Calculated properties

pyrophyllite dehydroxylate (Al2Si4O11), (001) face, outermost layer 2 O, subsurface O, from the bulk band edges
functional: HSE06
ionization potential (IP): 8.10 eV

ScY3O6(10-11) surface in R-3, outermost layer half a plane of Y, subsurface O, from the bulk band edges
functional: HSE06
ionization potential (IP): 6.26 eV

W2NdRbO8(20-1) surface in C2/c, outermost layer O (out of 3 O), subsurface 2 O (out of 3 O), W, O, RbNd, O, W, 3 O, 3 O and W, from the bulk band edges
functional: r2SCAN
remark: 4f levels left out
ionization potential (IP): 6.91 eV

Mg5CdO6 in C2/m, (111) surface, ending in Mg2O over O, from the bulk band edges
functional: HSE06
ionization potential (IP): 5.60 eV

lanthanum yttrium oxide(101) surface in Ibca, outermost layer YO2, subsurface O, from the bulk band edges
functional: r2SCAN
ionization potential (IP): 4.71 eV

Ca3As4(130) surface in Fdd2, outermost layer half a plane of As, subsurface 2 Ca (out of 3 Ca) and 2 As, from the bulk band edges
functional: r²SCAN+rVV10
ionization potential (IP): 4.10 eV

In2AgSbTe2(001) surface in I-4m2, outermost layer half a plane of Ag, subsurface Te, from the bulk band edges
functional: r²SCAN+rVV10
ionization potential (IP): 4.89 eV

C6H8Li2O4 in P-1, (001) surface, ending in H over H and 2 H, from the bulk band edges
functional: HSE06
ionization potential (IP): 6.86 eV

FeMgF4(110) surface in Cmmm, outermost layer F, subsurface Fe, from the bulk band edges
functional: r²SCAN+U
ionization potential (IP): 6.70 eV

SnB4S7(010) surface in Pmn21, outermost layer Sn, subsurface B2S2, from the bulk band edges
functional: r2SCAN
ionization potential (IP): 4.87 eV

MgP2(100) surface in P43212, outermost layer 2 P, subsurface Mg, from the bulk band edges
functional: r2SCAN
ionization potential (IP): 5.49 eV

RbHgSbSe3 in P21/c, (010) surface, ending in half a plane of Sb over 2 Se, from the bulk band edges
functional: HSE06
ionization potential (IP): 5.84 eV